Calculated properties

Formula & Symmetry & System & Theory & Remark & Result & expt. \\
\hline
LaGa3 & Pm-3m & - & GGA-PBEsol & doubtful & near-Fermi-level density of states (DOS, window half-width ≈ 0.2 eV) 0.508 states/eV per atom & - \\
In$_{3}$YN$_{4}$ & Pm$\bar{3}$m & - & WC & - & volume per atom 13.4 Å3/atom & - \\
Mn$_{4}$CoMgO$_{8}$ & F222 & - & PBE+U & - & volume per atom 11.3 Å3/atom & - \\
BaGaGeH & P3m1 & - & PET-MAD-S 1.6+D3(BJ) (machine-learned potential) & - & volume per atom 20.9 Å3/atom & - \\
Al$_{6}$GaPAs$_{6}$ & Imm2 & - & LAK & - & computed smallest valence-to-conduction band gap at the same k-point 2.107 eV & - \\
Ag2Mn9O19 & C2/m & - & PBE+U & - & E$_{form}$ -1.54 eV atom⁻¹ & - \\
Al$_{3}$Ga$_{3}$N$_{4}$Sb$_{2}$ & P3m1 & under 2 GPa pressure & rev-vdW-DF2 & doubtful: the average over energy may be far from the value at the Fermi level itself, and can even change the other way & near-Fermi-level density of states (DOS, window half-width ≈ 0.4 eV) 0.217 states/eV per atom & - \\
andalusite (Al$_{2}$SiO$_{5}$) & - & -2.25% biaxial strain parallel to (001) & GGA-PBE & - & computed energy band gap 4.89 eV & unstrained Al2SiO5 (andalusite, Pnnm): band gap 9.2 eV (300 K, normal-incidence specular reflectance) \\
MoTeO$_{6}$ & Pmn2$_{1}$ & - & rev-vdW-DF2 & - & length of lattice vector a 3.779 Å; unit-cell parameter b 13.53 Å; unit-cell parameter c 3.808 Å; crystal density 5.451 g/cm^3; average nearest-neighbour interatomic distance 1.843 Å & - \\
BAlAsSb & Pmm2 & - & PET-OMat-S (machine-learned potential) & - & G$_{H}$ 42.01 GPa; Hill-averaged Young's modulus 106.2 GPa & - \\
ZnMg$_{3}$Si$_{2}$O$_{8}$ & R$\bar{3}$m & - & GGA-PBEsol & - & m$_{h}$* (harmonic average over directions) 1.387 m₀ & - \\
BiTl & Pm$\bar{3}$m & under 1 GPa pressure & PET-OMAD-S (machine-learned potential) & - & volume per atom 28.8 Å3/atom & - \\